ZnCd2MgS4 [R3m, rhombohedral] by r2SCAN -> mean atomic volume 23.2 Å^3/atom
Si2Ge3C [Imm2, orthorhombic], at 20 GPa by GFN1-xTB (tight binding) -> mean atomic volume 16.7 Å^3/atom
Sr4CdHgAs4 [Cm], +1% biaxial strain in the (001) plane by HSE06 -> mean atomic volume 29.3 Å^3/atom
In7Sb2 [P-31m] by vdW-DF-cx -> mean atomic volume 26.4 Å^3/atom